Simulation summary

## Sr2ZnO2Cl2 (I4/mmm, no. 139)
r²SCAN results
fraction of the positive contribution to thermal expansion canceled by modes with negative Grüneisen parameters at 300 K (r2SCAN): 0.0 %
lowest linear thermal expansion coefficient in any direction at 300 K (r2SCAN): 14.5 ppm/°C
largest principal value of the r²SCAN thermal expansion tensor at 300 K: 29.3 ppm/°C